Calculated properties

RbSr2TaO5 (space group Immm) / GGA-PBEsol (remark: doubtful: two programs disagree under PBEsol) / me* 1.42 mₑ